DFT results

1. surface-bound SiFI on silicon-terminated TaSi2(10-12): rev-vdW-DF2 shortest Si(adsorbate)–Si(surface) bond length 2.42 Å, nearest surface Ta distance from adsorbate Si 2.50 Å, nearest surface Ta distance from adsorbate I 3.05 Å, d_F–Si of the adsorbed species 1.61 Å, d_Si–I of the adsorbed species 2.61 Å
2. added Ga atom in a-SiCN:H (H content 21 at.%), mean over cells' lowest sites: PBEsol on r²SCAN geometries (remark: not checked against measurements; the glass is a bond-switching model; the guest binds to a flaw of the glass in some cells) (3+/+) thermodynamic transition level above the valence band edge 0.19 eV, (+/0) thermodynamic transition level above the valence band edge 1.34 eV
3. methyl-terminated OSG (SiCOH) with Me/Si ≈ 0.33 (Si30C10O55H30 cell), reaction Si-O + H2 → Si-H + H-O of one molecule with one Si-O bond, at one 1.63 Å bond picked for a low product, with the attacked Si bonded to 3 O and 1 C, and the leaving O to 2 Si at an angle of 145° to the bond: rev-vdW-DF2 on r²SCAN+rVV10 geometries (remark: barely checked against measurements; the glass is a bond-switching model; probably about 0.2 eV too low, to judge by coupled cluster on molecules) ΔE‡ (relative to the separated gas molecule and glass) 2.47 eV, E_TS − E(lowest state of the molecule beside the bond) 2.54 eV
4. β-Si3N4 in P63/m, Mg on Si's site, charge 0, spin 1, about Cs symmetry, nucleus: Si with 4 N at 1.72 to 1.73 Å, 4.12 Å from the atom with the most spin, mean of 3 alike: HSE06 hybrid DFT (remark: the isotropic part lacks core polarization) eigenvalue of A(²⁹Si) closest to zero 13.5 MHz, ²⁹Si hyperfine parameter A_2 (principal values ordered by magnitude) 13.7 MHz, largest-magnitude principal value of the ²⁹Si hyperfine tensor 14.0 MHz
5. solid Ru(C6H4N)(C5H5) (C6H4N has SMILES [N-]=C=C1C=CC=C1), molecular crystal, space group P212121, 4 formula units per primitive cell, hypothetical packing copied from the Fe analogue: rev-vdW-DF2 density ρ 1.926 g cm⁻³, minimum lattice parameter, min(a, b, c) 7.806 Å, length of the second-longest crystallographic axis 10.621 Å, lattice constant along the longest cell axis 10.661 Å, lowest zone-centre optical phonon wavenumber 39 1/cm
6. NiAl(110)/SiO2(0001) coincidence interface (α-quartz, O-terminated), Ti on Ni site, one solute atom per 1.74 nm², matched at 15:8 surface cells, rotated by 30°, SiO2 strained by 2.9% and 0.8%: RPBE (remark: the same calculation in r2SCAN missed its lab check; an idealized interface, with no sites tried inside the SiO2; the partner has distorted; the conductor would break within itself first; the fracture surfaces are metastable; the bare oxygen-rich face may have a lower form) Rice-Wang embrittlement energy per solute atom, signed negative for embrittlers and positive for cohesion enhancers, solute ending up on the NiAl fracture surface 0.29 eV
7. gas-phase dissociation GeH2Me2⁺ → GeHMe2 + H⁺: ωB97M-V//ωB97X-D3(BJ) (remark: not checked against measurements) E_diss at 0 K 7.44 eV
8. amorphous SiO2 surface with a coverage of 4.1 OH/nm², etch step (*O)2SiF2 + HCOOH(g) → (*O)SiF2(OCHO) + *OH (HCOOH breaking the Si-O back bond; once the site has reacted with 1 HF), at the Si that starts bonded to F at 1.57, F at 1.58, O at 1.60 and O at 1.61 Å, whose 1.61 Å bond breaks, 1.45 nm² cell: r²SCAN+rVV10 (remark: this method missed its lab check on barriers; one patch of a glass that a learned potential made; one site of one small amorphous model; the surface is metastable, as it has a lower form) activation barrier relative to the adsorbed reactants 0.86 eV, E_TS (relative to separated reactants) 0.16 eV, reverse barrier height 0.07 eV